Calculated properties

Q: What does DFT (PBE) give for yttrium dioxymonocyanamide (space group P6₃/mmc)?
A: The formation energy is -2.17 eV/atom.

Task: estimate the r2SCAN+rVV10 result for Na2AgTaS4 (space group I-4).
Answer: density 4.09 g/cm³ and cohesive energy 4.27 eV/atom